formula; space group; functional; nearest neighbours (Ga–Ga) [Å]; nearest neighbours (Au–Ga) [Å]; nearest neighbours (Ca–Au) [Å]
CaAuGa2; No. 63; r²SCAN; 2.62; 2.72; 3.01